Hf2ZrSe4 (P1) / TM / density of states N(E) averaged over approximately EF ± 0.4 eV 0.497 states/eV per atom
BaAg2GeS4 (I222, orthorhombic), (001) slab, film 8.0 angstroms in thickness / DFT-PBEsol / E_vac − E_VBM 5.3 eV
Sn2SSe2Te (Imm2, orthorhombic) / DFT-r2SCAN / K0 36 GPa
SrCr2P2 (I4/mmm, tetragonal), Zr incorporated on the Sr sublattice (ZrSr), on 1 of 5 sublattice sites / DFT-PBEsol / density of states N(E) averaged over approximately EF ± 0.4 eV 0.829 states/eV per atom / M_tot per cell 0.000 Bohr magnetons / maximum local spin moment 1.356 Bohr magnetons